crystal, space group, theory, remark, result
monoclinic OsCrO₄, P2/c, r2SCAN, -, largest local moment 2.23 Bohr magnetons; μ_0M_s 0.00 T
Li3Ti2O5, Cm, r²SCAN+U, the magnetic order is undecided, largest local moment 0.57 Bohr magnetons; μ_0M_s 0.00 T; energy change from FM to the most stable non-FM ordering -1 meV per magnetic atom
orthorhombic Y₃EuS₄, Pmmm, r2SCAN, -, largest local moment 6.71 Bohr magnetons; μ_0M_s 0.00 T; absolute value of the spin polarization at EF 0.0 %; energy change from FM to the most stable non-FM ordering -6 meV per magnetic atom
monoclinic MnNaCl₄, P2₁/c, r²SCAN+U, -, largest local moment 3.79 Bohr magnetons; μ_0M_s 0.33 T; energy change from FM to the most stable non-FM ordering 1.6 meV per magnetic atom
Co3(BO3)2, Pnnm, r²SCAN+U, -, largest local moment 2.63 Bohr magnetons
rhombohedral MoTlCl₆, R3, r²SCAN+U+rVV10, -, largest local moment 2.10 Bohr magnetons; μ_0M_s 0.00 T; energy change from FM to the most stable non-FM ordering -20 meV per magnetic atom
MnRuOsSb, F-43m, r2SCAN, -, largest local moment 3.79 Bohr magnetons; μ_0M_s 0.00 T; absolute value of the spin polarization at EF 0.0 %; energy change from FM to the most stable non-FM ordering -12 meV per magnetic atom
Cs2NbF6, C2/m, PBE, -, largest local moment 0.46 Bohr magnetons; μ_0M_s 0.06 T; energy change from FM to the most stable non-FM ordering 0.0 meV per magnetic atom
orthorhombic CoTi₃B₂, Amm2, r2SCAN, the magnetic order is undecided, largest local moment 1.32 Bohr magnetons; μ_0M_s 0.00 T; absolute value of the spin polarization at EF 0.0 %; energy change from FM to the most stable non-FM ordering -2 meV per magnetic atom
MnCoGa, P-3m1, r2SCAN, -, largest local moment 3.54 Bohr magnetons; μ_0M_s 0.00 T; absolute value of the spin polarization at EF 0.0 %; energy change from FM to the most stable non-FM ordering -25 meV per magnetic atom
tetragonal La₃GeC, P4/mmm, r2SCAN, -, largest local moment 0.14 Bohr magnetons; μ_0M_s 0.09 T; absolute value of the spin polarization at EF 83 %; energy change from FM to the most stable non-FM ordering 21.3 meV per magnetic atom
monoclinic Mn₃TlO₆, C2/m, r²SCAN+rVV10, -, largest local moment 3.15 Bohr magnetons; μ_0M_s 0.00 T; energy change from FM to the most stable non-FM ordering -46 meV per magnetic atom
tetragonal Mn₄NI₅, I4̄, r²SCAN+U+rVV10, -, largest local moment 3.88 Bohr magnetons; μ_0M_s 0.00 T; energy change from FM to the most stable non-FM ordering -105 meV per magnetic atom
rhombohedral PdCoH₂, R3̄m, r2SCAN, -, largest local moment 1.43 Bohr magnetons; μ_0M_s 0.00 T; absolute value of the spin polarization at EF 0.0 %; energy change from FM to the most stable non-FM ordering -50 meV per magnetic atom
orthorhombic FeC₂N₄H₂, Pnnm, r2SCAN, -, largest local moment 3.36 Bohr magnetons; μ_0M_s 0.00 T
monoclinic V₃Li₅O₈, P2/m, r²SCAN+U, -, largest local moment 1.40 Bohr magnetons; μ_0M_s 0.00 T; energy change from FM to the most stable non-FM ordering -12 meV per magnetic atom
La3Al, P63/mmc, r2SCAN, the magnetic order is undecided, largest local moment 0.18 Bohr magnetons; μ_0M_s 0.08 T; absolute value of the spin polarization at EF 0.0 %; energy change from FM to the most stable non-FM ordering 3 meV per magnetic atom
tetragonal IrRb₂O₄, I4/mmm, r2SCAN, -, largest local moment 0.76 Bohr magnetons; μ_0M_s 0.24 T; absolute value of the spin polarization at EF 71 %; energy change from FM to the most stable non-FM ordering 0.0 meV per magnetic atom
monoclinic CoRb₂I₄, P2₁/m, r²SCAN+U+rVV10, -, largest local moment 2.58 Bohr magnetons; μ_0M_s 0.00 T; energy change from FM to the most stable non-FM ordering -1 meV per magnetic atom
tetragonal WRb₂I₂Br₄, I4/mmm, r²SCAN+U+rVV10, -, largest local moment 1.39 Bohr magnetons; μ_0M_s 0.00 T; energy change from FM to the most stable non-FM ordering -7 meV per magnetic atom
monoclinic Fe₂O₃H₂Cl₂, C2/m, r²SCAN+rVV10, -, largest local moment 3.54 Bohr magnetons; μ_0M_s 0.00 T; energy change from FM to the most stable non-FM ordering -239.1 meV per magnetic atom
cubic BiGdRa₂O₆, Fm3̄m, r2SCAN, the magnetic order is undecided, largest local moment 6.83 Bohr magnetons; μ_0M_s 0.00 T; energy change from FM to the most stable non-FM ordering 0.0 meV per magnetic atom
tetragonal CrCu₄Se₄, I4̄2m, r2SCAN, -, largest local moment 2.79 Bohr magnetons; μ_0M_s 0.13 T; absolute value of the spin polarization at EF 98 %; energy change from FM to the most stable non-FM ordering 85 meV per magnetic atom
La2CrO2Br4, P21/m, r²SCAN+U, -, largest local moment 3.63 Bohr magnetons; μ_0M_s 0.00 T; energy change from FM to the most stable non-FM ordering -1 meV per magnetic atom